PdP4S5 in Cm was studied in r2SCAN+rVV10, where its density equals 2.74 g/cc, its energy above the lowest-energy combination of other phases equals 83 meV per atom and its cohesive energy per atom equals 3.62 eV per atom.
cubic Y2PdIn in Fm-3m was studied in DFT (r2SCAN), where its E_form equals -0.7 eV per atom.
tetragonal SnF2 (stannous fluoride) in P4/nmm was studied in r2SCAN+rVV10, where its net magnetic moment μ equals 0.0 μB per atom.
rhombohedral NaGeBr3 in R3c was studied in r2SCAN+rVV10, where its E_form equals -1.0 eV per atom.
hexagonal TiBeC in P-6m2 was studied in DFT (r2SCAN), where its incompressibility equals 232 GPa, its shear elastic modulus equals 219 GPa and its Young's modulus (Y) equals 500 GPa.
Within an independent-particle absorption spectrum (r2SCAN, shifted to HSE06's gap), cubic MgCdO2 in Fd-3m (gap: HSE06, wavelength: 589, thickness: 500) is found to have a Vd of 22.2.
Within DFT (r2SCAN), hexagonal GdFe3B2 in P6/mmm is found to have a bulk modulus B0 of 166 GPa.
Within r2SCAN+rVV10, orthorhombic calcium chloride in Pnnm is found to have a min. optical phonon freq. of 61 1/cm and a highest vibrational frequency of 325 1/cm.
rhombohedral Ba2BiTaO6 in R-3 was studied in DFT (r2SCAN), where its highest zone-centre vibrational wavenumber excluding the longitudinal-optical (LO) shift equals 775 1/cm, its position of the strongest Raman peak between 700 and 1400 cm⁻¹ equals 775 1/cm, its scattering efficiency S of the strongest band at Raman shifts from 700 to 1400 cm⁻¹ equals 0.4 10⁻⁹ per cm and steradian, its total Raman scattering efficiency in the 700–1400 cm⁻¹ range (excluding LO modes) equals 0.4 10⁻⁹ per cm and steradian and its integrated intensity of the strongest Raman peak between 700 and 1400 cm⁻¹ relative to the whole spectrum equals 0.0 %.
CuNbS2 in Pnma was studied in DFT (r2SCAN), where its E_form equals -0.9 eV per atom.
orthorhombic Ga2PSCl in Pmn2_1 was studied in r2SCAN+D4, where its minimum energy spacing between the highest and second-highest valence bands near the band edge equals 0.32 eV, its minimum eigenvalue of the hole effective-mass tensor equals 0.16 m_e, its separation ΔE between the top valence band and the next lower band at the hole band edge equals 0.50 eV, its average in-plane mh* equals 0.26 m_e, its energy separation between the CBM and the opposite-spin conduction band edge equals 0.00 eV and its magnitude of the exchange splitting of the valence band edge equals 0.00 eV.
Within DFT-PBEsol, monoclinic CsLaGeS4 in P2_1 is found to have an E_form of -1.4 eV per atom.